formula & case & theory & remark & Gibbs energy of the first transition state relative to the separated reactants (B-O breaks, 25 °C) [kJ/mol] & Gibbs free energy of TS2 (B–F bond formation) relative to the separated reactants at 25 °C [kJ mol⁻¹] \\
\hline
B–O scission in [BF$_2$(OH)-OH]⁻(aq) by HF(aq) & 3 extra explicit H2O, [etchant] = 1 M, dissociative mechanism & DLPNO-CCSD(T)/CBS//B3LYP-D4 plus ωB97M-V/SMD solvation & this method missed its lab check; no saddle was found, so a constrained structure stands in for it & 54.3 & 62.6 \\